{"formula": "Sc₃SeS₂", "sg": "Immm", "xc": "DFT (r2SCAN)", "density ρ [g/cc]": 4.14, "energy above the convex hull of competing phases [meV per atom]": 53, "cohesion energy [eV atom⁻¹]": 5.41, "density of states at the Fermi level [per eV per atom]": 0.52}
{"formula": "FeAl₂O₄ (iron(II) aluminate)", "sg": "I4₁/amd", "xc": "r2SCAN+U", "density ρ [g/cc]": 4.26, "energy above the convex hull of competing phases [meV per atom]": -7, "experimental value": "FeAl2O4 (spinel, Fd-3m): density = 4.28 g/cm³ (298 K, X-ray)"}
{"formula": "TiFe₄Ni₁₅", "sg": "P4/mmm", "xc": "DFT (r2SCAN)", "density ρ [g/cc]": 8.72, "energy above the convex hull of competing phases [meV per atom]": 14, "cohesion energy [eV atom⁻¹]": 4.84, "density of states at the Fermi level [per eV per atom]": 0.59}
{"formula": "β-bismuth(III) arsenate", "xc": "DFT (r2SCAN)", "density ρ [g/cc]": 7.60, "energy above the convex hull of competing phases [meV per atom]": -136, "cohesion energy [eV atom⁻¹]": 4.14, "experimental value": "density = 7.64 g/cm³ (tetrarooseveltite, scheelite type, from X-ray cell)"}
{"formula": "LiPaPd₆", "sg": "Fm3̄m", "xc": "DFT (r2SCAN)", "density ρ [g/cc]": 11.38, "energy above the convex hull of competing phases [meV per atom]": 37, "cohesion energy [eV atom⁻¹]": 4.67, "density of states at the Fermi level [per eV per atom]": 0.35}
{"formula": "Zr₂TaSi₂", "sg": "P4/mbm", "xc": "DFT (r2SCAN)", "density ρ [g/cc]": 7.91, "energy above the convex hull of competing phases [meV per atom]": -12, "cohesion energy [eV atom⁻¹]": 6.60, "density of states at the Fermi level [per eV per atom]": 0.35}
{"formula": "BaIrIn₄", "sg": "Pmma", "xc": "DFT (r2SCAN)", "density ρ [g/cc]": 8.51, "energy above the convex hull of competing phases [meV per atom]": 2, "cohesion energy [eV atom⁻¹]": 3.61, "density of states at the Fermi level [per eV per atom]": 0.29}
{"formula": "Zr₄Cu₃", "sg": "I4/mmm", "xc": "DFT (r2SCAN)", "density ρ [g/cc]": 7.25, "energy above the convex hull of competing phases [meV per atom]": 30, "cohesion energy [eV atom⁻¹]": 5.04, "density of states at the Fermi level [per eV per atom]": 0.65}
{"formula": "ordered Cd₀.₂₅Zn₀.₇₅Se", "sg": "P4̄3m", "xc": "DFT (r2SCAN)", "density ρ [g/cc]": 5.36, "energy above the convex hull of competing phases [meV per atom]": 14, "cohesion energy [eV atom⁻¹]": 2.76}
{"formula": "SrNd4Si3O13", "sg": "P63", "xc": "DFT (r2SCAN)", "density ρ [g/cc]": 5.60, "energy above the convex hull of competing phases [meV per atom]": -34}
{"formula": "Cu₂AlS₃", "sg": "Cc", "xc": "DFT (r2SCAN)", "density ρ [g/cc]": 3.83, "energy above the convex hull of competing phases [meV per atom]": 3, "cohesion energy [eV atom⁻¹]": 4.12, "density of states at the Fermi level [per eV per atom]": 0.56}
{"formula": "Zn₂SiO₅", "sg": "Imm2", "xc": "DFT (r2SCAN)", "density ρ [g/cc]": 3.65, "energy above the convex hull of competing phases [meV per atom]": 115, "cohesion energy [eV atom⁻¹]": 4.60}
{"formula": "Ca₃Al₂O₆ (tricalcium aluminate)", "sg": "I4/mmm", "xc": "r2SCAN+rVV10", "density ρ [g/cc]": 3.58, "energy above the convex hull of competing phases [meV per atom]": 39, "cohesion energy [eV atom⁻¹]": 6.15, "experimental value": "Ca3Al2O6 (phase not stated): density = 3.038 g/cm³ (298 K, cubic)"}
{"formula": "Pd₂Cu₅Ga", "sg": "Pbam", "xc": "DFT (r2SCAN)", "density ρ [g/cc]": 9.84, "energy above the convex hull of competing phases [meV per atom]": 23, "cohesion energy [eV atom⁻¹]": 4.04, "density of states at the Fermi level [per eV per atom]": 0.21}
{"formula": "Sc₈As₄S₃", "sg": "R3̄m", "xc": "DFT (r2SCAN)", "density ρ [g/cc]": 4.16, "energy above the convex hull of competing phases [meV per atom]": 38, "cohesion energy [eV atom⁻¹]": 5.19, "density of states at the Fermi level [per eV per atom]": 0.45}
{"formula": "ordered Mg₀.₅Cd₀.₂₅Zn₀.₂₅S", "sg": "Pmn2₁", "xc": "r2SCAN+rVV10", "density ρ [g/cc]": 3.31, "energy above the convex hull of competing phases [meV per atom]": 32, "cohesion energy [eV atom⁻¹]": 3.63}